| Crystal | Symmetry | Case | Method | Remark | Result |
|---|---|---|---|---|---|
| WO$_{3}$ | P2$_{1}$/c, No. 14 | chlorine interstitial (Cl$_{i}$) | r2SCAN with HSE06 band edges | a lower state may be missing | zero-phonon line for hole capture in charge state -1 2.08 eV; structural relaxation energy after a defect of charge -1 captures a hole 0.97 eV; mean phonon energy E$_{ph}$ for capture of a hole by the -1 charge state 42 meV; HR factor S, lower limit (h⁺ capture, charge state -1) 23.0; classical barrier ΔE$_{b}$ for non-radiative hole capture in the -1 charge state 0.31 eV; emission FWHM at room temperature for hole capture in charge state -1 0.58 eV |
| zincblende GaAs | F$\bar{4}$3m, No. 216 | substitutional iron on the gallium site (Fe$_{Ga}$) | r2SCAN with HSE06 band edges | this method missed its lab check on levels | zero-phonon transition energy for electron capture by the q = 0 defect 0.70 eV |
| cubic CaF$_{2}$ | - | substitutional phosphorus on the fluorine site (P$_{F}$) | HSE06 | - | zero-phonon transition energy for electron capture by the q = +2 defect 4.81 eV; d$_{FC}$ (electron capture, initial charge state +2) 3.27 eV; mean energy of the phonons coupled to electron capture by a center of charge +2 47 meV; Huang–Rhys factor S (lower bound, electron capture, q = +2) 69.1; classical barrier height E$_{b}$ for radiationless electron capture at defect charge +2 0.18 eV; peak emission energy E$_{em}$ for electron capture at charge +2 (if radiative) 1.54 eV |
| zincblende InP | - | tungsten interstitial (W$_{i}$) | HSE06 | a lower state may be missing; this method missed its lab check on levels | zero-phonon line for hole capture in charge state +1 0.88 eV; structural relaxation energy after a defect of charge +1 captures a hole 0.50 eV; mean phonon energy E$_{ph}$ for capture of a hole by the +1 charge state 20 meV; HR factor S, lower limit (h⁺ capture, charge state +1) 25.3; classical barrier ΔE$_{b}$ for non-radiative hole capture in the +1 charge state 0.07 eV |
| rutile MgF$_{2}$ | P4$_{2}$/mnm, No. 136 | substitutional sulfur on the fluorine site (S$_{F}$) | r2SCAN with HSE06 band edges | this method missed its lab check on levels | zero-phonon line for hole capture in charge state -1 5.71 eV; structural relaxation energy after a defect of charge -1 captures a hole 2.04 eV; mean phonon energy E$_{ph}$ for capture of a hole by the -1 charge state 47 meV; HR factor S, lower limit (h⁺ capture, charge state -1) 44.0; classical barrier ΔE$_{b}$ for non-radiative hole capture in the -1 charge state 1.64 eV; emission FWHM at room temperature for hole capture in charge state -1 0.86 eV |
| baddeleyite-type HfO$_{2}$ | - | substitutional iridium on the hafnium site (Ir$_{Hf}$) | HSE06 | - | zero-phonon transition energy for electron capture by the q = 0 defect 3.09 eV; d$_{FC}$ (electron capture, initial charge state 0) 0.89 eV; mean energy of the phonons coupled to electron capture by a center of charge 0 70 meV; Huang–Rhys factor S (lower bound, electron capture, q = 0) 12.8; classical barrier height E$_{b}$ for radiationless electron capture at defect charge 0 1.35 eV; peak emission energy E$_{em}$ for electron capture at charge 0 (if radiative) 2.20 eV |
| zinc-blende GeSi | F-43m | Nb on Ge's site | DD-RSH-CAM | a charge may not be stable | zero-phonon transition energy for electron capture by the q = 0 defect 0.68 eV |
| monoclinic ZrO$_{2}$ | P2$_{1}$/c, No. 14 | substitutional vanadium on the zirconium site | r2SCAN with HSE06 band edges | this method missed its lab check on levels | zero-phonon line for hole capture in charge state -1 2.76 eV; structural relaxation energy after a defect of charge -1 captures a hole 0.84 eV; mean phonon energy E$_{ph}$ for capture of a hole by the -1 charge state 68 meV; HR factor S, lower limit (h⁺ capture, charge state -1) 12.4; classical barrier ΔE$_{b}$ for non-radiative hole capture in the -1 charge state 1.08 eV; emission FWHM at room temperature for hole capture in charge state -1 0.61 eV |
| alpha-Al$_{2}$O$_{3}$ | R$\bar{3}$c, No. 167 | substitutional phosphorus on the oxygen site (P$_{O}$) | HSE06 | not checked against measurements | zero-phonon line for hole capture in charge state -1 4.38 eV; structural relaxation energy after a defect of charge -1 captures a hole 1.16 eV; mean phonon energy E$_{ph}$ for capture of a hole by the -1 charge state 86 meV; HR factor S, lower limit (h⁺ capture, charge state -1) 13.6; classical barrier ΔE$_{b}$ for non-radiative hole capture in the -1 charge state 2.23 eV; vertical emission energy for radiative hole capture by the -1 state 3.22 eV |
| α-AlF3 | R-3c | interstitial H | HSE06 | - | zero-phonon line for hole capture in charge state 0 6.87 eV; structural relaxation energy after a defect of charge 0 captures a hole 5.23 eV; vertical emission energy for radiative hole capture by the 0 state 1.64 eV; emission FWHM at room temperature for hole capture in charge state 0 1.29 eV |
| 4H-SiC | P6$_{3}$mc, No. 186 | substitutional cadmium on the carbon site (Cd$_{C}$), on the 2b site with 4 Si neighbours at a mean 1.88 Å | HSE06 | - | zero-phonon transition energy for electron capture by the q = +2 defect 1.72 eV; d$_{FC}$ (electron capture, initial charge state +2) 0.25 eV; mean energy of the phonons coupled to electron capture by a center of charge +2 76 meV; Huang–Rhys factor S (lower bound, electron capture, q = +2) 3.3; classical barrier height E$_{b}$ for radiationless electron capture at defect charge +2 2.16 eV; peak emission energy E$_{em}$ for electron capture at charge +2 (if radiative) 1.47 eV |
| zincblende AlAs | - | tantalum interstitial (Ta$_{i}$) | HSE06 | a lower state may be missing; this method missed its lab check on levels | zero-phonon line for hole capture in charge state +1 1.12 eV; structural relaxation energy after a defect of charge +1 captures a hole 0.19 eV; mean phonon energy E$_{ph}$ for capture of a hole by the +1 charge state 41 meV; HR factor S, lower limit (h⁺ capture, charge state +1) 4.8; classical barrier ΔE$_{b}$ for non-radiative hole capture in the +1 charge state 1.10 eV; vertical emission energy for radiative hole capture by the +1 state 0.92 eV |
| 2H-MoS2 | P63/mmc | Li on Mo's site | HSE06 | a lower state may be missing | zero-phonon line for hole capture in charge state -2 0.89 eV; structural relaxation energy after a defect of charge -2 captures a hole 0.04 eV; vertical emission energy for radiative hole capture by the -2 state 0.84 eV; emission FWHM at room temperature for hole capture in charge state -2 0.11 eV |
| GaAl7N8 | Cm | C on N's site, an ordered alloy, on the 2a site with 3 Al + 1 Ga neighbours at a mean 1.91 Å | HSE06 | not checked against measurements | zero-phonon transition energy for electron capture by the q = 0 defect 3.70 eV; d$_{FC}$ (electron capture, initial charge state 0) 0.73 eV; mean energy of the phonons coupled to electron capture by a center of charge 0 73 meV; Huang–Rhys factor S (lower bound, electron capture, q = 0) 9.9; classical barrier height E$_{b}$ for radiationless electron capture at defect charge 0 3.04 eV; peak emission energy E$_{em}$ for electron capture at charge 0 (if radiative) 2.97 eV |
| zincblende CdTe | F$\bar{4}$3m, No. 216 | substitutional platinum on the cadmium site (Pt$_{Cd}$) | HSE06 | - | zero-phonon line for hole capture in charge state -1 0.99 eV; structural relaxation energy after a defect of charge -1 captures a hole 0.23 eV; mean phonon energy E$_{ph}$ for capture of a hole by the -1 charge state 11 meV; HR factor S, lower limit (h⁺ capture, charge state -1) 20.1; classical barrier ΔE$_{b}$ for non-radiative hole capture in the -1 charge state 0.63 eV; vertical emission energy for radiative hole capture by the -1 state 0.76 eV |
| ZnInGaO$_{4}$ | R3m, No. 160 | substitutional sodium on the gallium site (Na$_{Ga}$) | DD-RSH-CAM | - | zero-phonon transition energy for electron capture by the q = -1 defect 1.68 eV; d$_{FC}$ (electron capture, initial charge state -1) 1.27 eV; mean energy of the phonons coupled to electron capture by a center of charge -1 44 meV; Huang–Rhys factor S (lower bound, electron capture, q = -1) 28.7; classical barrier height E$_{b}$ for radiationless electron capture at defect charge -1 0.03 eV |
| HfZrO$_{4}$ | P2$_{1}$, No. 4 | substitutional bismuth on the zirconium site (Bi$_{Zr}$), an ordered alloy | r2SCAN with HSE06 band edges | this method missed its lab check on levels | zero-phonon transition energy for electron capture by the q = +1 defect 3.76 eV; d$_{FC}$ (electron capture, initial charge state +1) 0.97 eV; mean energy of the phonons coupled to electron capture by a center of charge +1 75 meV; Huang–Rhys factor S (lower bound, electron capture, q = +1) 13.0; classical barrier height E$_{b}$ for radiationless electron capture at defect charge +1 2.01 eV; luminescence band width at room temperature for capture of an electron by the defect with charge +1 0.67 eV |
| trigonal Te | P3121 | interstitial Ti | r2SCAN+rVV10 with HSE06 band edges | an unsure finite-size correction; a lower state may be missing; a charge may not be stable; this method missed its lab check on levels | zero-phonon transition energy for electron capture by the q = +2 defect 0.33 eV; d$_{FC}$ (electron capture, initial charge state +2) 0.06 eV; luminescence band width at room temperature for capture of an electron by the defect with charge +2 0.13 eV |
| rutile GeO2 | P42/mnm | B on Ge's site | DD-RSH-CAM | this method missed its lab check on levels | zero-phonon transition energy for electron capture by the q = 0 defect 3.04 eV; d$_{FC}$ (electron capture, initial charge state 0) 1.50 eV; mean energy of the phonons coupled to electron capture by a center of charge 0 62 meV; Huang–Rhys factor S (lower bound, electron capture, q = 0) 24.0; classical barrier height E$_{b}$ for radiationless electron capture at defect charge 0 0.40 eV; peak emission energy E$_{em}$ for electron capture at charge 0 (if radiative) 1.54 eV |
| ZnTe | F-43m | interstitial Mo | r2SCAN+rVV10 with HSE06 band edges | a lower state may be missing | zero-phonon line for hole capture in charge state 0 1.31 eV; structural relaxation energy after a defect of charge 0 captures a hole 0.20 eV; mean phonon energy E$_{ph}$ for capture of a hole by the 0 charge state 17 meV; HR factor S, lower limit (h⁺ capture, charge state 0) 11.5; classical barrier ΔE$_{b}$ for non-radiative hole capture in the 0 charge state 1.53 eV; emission FWHM at room temperature for hole capture in charge state 0 0.24 eV |
| C-type Sc$_{2}$O$_{3}$ | - | substitutional zirconium on the scandium site (Zr$_{Sc}$), on the 8a site with 6 O neighbours at a mean 2.12 Å | DD-RSH-CAM | this method missed its lab check on levels | zero-phonon line for hole capture in charge state 0 5.97 eV; structural relaxation energy after a defect of charge 0 captures a hole 1.14 eV; mean phonon energy E$_{ph}$ for capture of a hole by the 0 charge state 69 meV; HR factor S, lower limit (h⁺ capture, charge state 0) 16.5; classical barrier ΔE$_{b}$ for non-radiative hole capture in the 0 charge state 5.14 eV; vertical emission energy for radiative hole capture by the 0 state 4.83 eV |
| InAl$_{7}$N$_{8}$ | Cm, No. 8 | substitutional silver on the aluminum site (Ag$_{Al}$), an ordered alloy, on the 2a site with 4 N neighbours at a mean 1.91 Å | HSE06 | - | zero-phonon transition energy for electron capture by the q = -1 defect 2.29 eV; d$_{FC}$ (electron capture, initial charge state -1) 0.60 eV; mean energy of the phonons coupled to electron capture by a center of charge -1 75 meV; Huang–Rhys factor S (lower bound, electron capture, q = -1) 8.0; classical barrier height E$_{b}$ for radiationless electron capture at defect charge -1 1.21 eV; peak emission energy E$_{em}$ for electron capture at charge -1 (if radiative) 1.70 eV |
| In$_{4}$AsP$_{3}$ | P$\bar{4}$3m, No. 215 | substitutional boron on the phosphorus site (B$_{P}$), an ordered alloy | DD-RSH-CAM | - | zero-phonon line for hole capture in charge state -2 0.60 eV; structural relaxation energy after a defect of charge -2 captures a hole 0.23 eV; mean phonon energy E$_{ph}$ for capture of a hole by the -2 charge state 21 meV; HR factor S, lower limit (h⁺ capture, charge state -2) 11.1; classical barrier ΔE$_{b}$ for non-radiative hole capture in the -2 charge state 0.14 eV; vertical emission energy for radiative hole capture by the -2 state 0.36 eV |
| zeta-Nb$_{2}$O$_{5}$ | - | ruthenium interstitial (Ru$_{i}$) | HSE06 | a lower state may be missing; this method missed its lab check on levels | zero-phonon transition energy for electron capture by the q = +4 defect 2.25 eV; d$_{FC}$ (electron capture, initial charge state +4) 0.85 eV; mean energy of the phonons coupled to electron capture by a center of charge +4 74 meV; Huang–Rhys factor S (lower bound, electron capture, q = +4) 11.5; classical barrier height E$_{b}$ for radiationless electron capture at defect charge +4 0.59 eV; peak emission energy E$_{em}$ for electron capture at charge +4 (if radiative) 1.41 eV |